Simulation summary

According to PBEsol, the (001) surface of RuCo2Ni2 [C2/m] (10.6 Å film) has a DOS near EF (about ±0.2 eV) of 1.617 states/eV per atom, a spin polarisation of the electronic states near the Fermi level of -25.60 % and a highest spin magnetic moment among all atomic sites of 1.691 Bohr magnetons.
According to HSE06, a (100)-oriented EuGa₄ surface [#139] (4.3 Å thick) has a DOS near EF (about ±0.2 eV) of 0.374 states/eV per atom, a spin polarisation of the electronic states near the Fermi level of 19.46 % and a highest spin magnetic moment among all atomic sites of 7.016 Bohr magnetons.
According to PBEsol, Zr₂VTe₄ [#12] has a DOS near EF (about ±0.2 eV) of 0.490 states/eV per atom, a spin polarisation of the electronic states near the Fermi level of 21.98 % and a highest spin magnetic moment among all atomic sites of 1.961 Bohr magnetons.
At the HSE06 level, RuIr4 [I4/m] shows a DOS near EF (about ±0.2 eV) of 0.691 states/eV per atom.
According to PBEsol, Ba2IrPdIn4 [Amm2] has a DOS near EF (about ±0.2 eV) of 0.425 states/eV per atom, a VRH shear modulus G of 24.98 GPa, a Young's modulus E in the Hill approximation of 64.28 GPa, a Poisson's ratio νH in the Hill approximation of 0.287, a speed of sound (longitudinal, polycrystalline) of 3.145 km/s and a transverse wave speed cT in a polycrystalline solid of 1.720 km/s.
According to rMS-RPBEl, InGa4As2Sb3 [R3m] has a DOS near EF (about ±0.2 eV) of 0.027 states/eV per atom.
According to optB88-vdW, a (101̄0)-oriented Ca₃IrIn₃Ge₂ surface [#189] (19.0 Å thick) has a DOS near EF (about ±0.2 eV) of 0.615 states/eV per atom.
According to r²SCAN, a (010)-oriented Sr₂Ag surface [#12] (8.6 Å thick) has a DOS near EF (about ±0.2 eV) of 0.815 states/eV per atom.
At the vdW-DF-cx level, a (101̄0)-oriented Pd₆Sn₂Si surface [#189] (6.0 Å thick) shows a DOS near EF (about ±0.2 eV) of 0.333 states/eV per atom.
According to LDA, the (110) surface of NbNi [P4/mmm] (9.6 Å film) has a DOS near EF (about ±0.2 eV) of 1.081 states/eV per atom.
At the r²SCAN level, a (100)-oriented film of Pd₈Ag (~8 Å slab cut parallel to {110} of the cubic parent structure, with Pt occupying the outermost Pd sites) shows a DOS near EF (about ±0.2 eV) of 1.809 states/eV per atom.
At the r2SCAN+SOC level, a (100)-oriented SrPdSi₃ surface [#107] (4.3 Å thick) shows a DOS near EF (about ±0.2 eV) of 0.500 states/eV per atom.
At the optB88-vdW level, the (001) surface of HfTi5In6 [Immm] (12.6 Å film) shows a DOS near EF (about ±0.2 eV) of 1.014 states/eV per atom.
At the HSE06 level, the (110) surface of Sc4FeZn3 [P4/mmm] (11.3 Å film) shows a DOS near EF (about ±0.2 eV) of 0.519 states/eV per atom, a spin polarisation of the electronic states near the Fermi level of -3.24 % and a highest spin magnetic moment among all atomic sites of 2.711 Bohr magnetons.
At the PBEsol level, the (001) surface of HfAs [Cmcm] (10.9 Å film) shows a DOS near EF (about ±0.2 eV) of 0.538 states/eV per atom.
At the r²SCAN level, the (101) surface of WGe2 [I4/mmm] (6.1 Å film) shows a DOS near EF (about ±0.2 eV) of 0.629 states/eV per atom.
At the SG4 level, a (110)-oriented Ta₅W₄Pt surface [#123] (9.1 Å thick) shows a DOS near EF (about ±0.2 eV) of 0.735 states/eV per atom.
At the r²SCAN level, the (11-20) surface of BaIrNiZn [R3m] (4.3 Å film) shows a DOS near EF (about ±0.2 eV) of 0.654 states/eV per atom.
At the HSE06 level, a (0001)-oriented Zn₄Al₃ surface [#176] (11.5 Å thick) (remark: doubtful) shows a DOS near EF (about ±0.2 eV) of 0.310 states/eV per atom.
According to r²SCAN, a (110)-oriented TiFeIrGa surface [#216] (10.5 Å thick) (remark: doubtful) has a DOS near EF (about ±0.2 eV) of 0.616 states/eV per atom, a spin polarisation of the electronic states near the Fermi level of -29.91 % and a highest spin magnetic moment among all atomic sites of 2.648 Bohr magnetons.
According to r²SCAN, a (110)-oriented MoMn₂Al surface [#123] (6.2 Å thick) (remark: doubtful) has a DOS near EF (about ±0.2 eV) of 0.673 states/eV per atom, a spin polarisation of the electronic states near the Fermi level of 2.37 % and a highest spin magnetic moment among all atomic sites of 3.788 Bohr magnetons.
At the MS-PBEl level, a (110)-oriented CaPdBi surface [#216] (4.7 Å thick) shows a DOS near EF (about ±0.2 eV) of 0.730 states/eV per atom.
At the r2SCAN+SOC level, a (001)-oriented Ta₂V₂C₃ surface [#12] (14.9 Å thick) shows a DOS near EF (about ±0.2 eV) of 0.487 states/eV per atom.
At the PBEsol level, a (010)-oriented film of Pd₃Te₂ (approx. thickness 11 Å, S instead of the outermost Te) (remark: doubtful) shows a DOS near EF (about ±0.2 eV) of 0.508 states/eV per atom.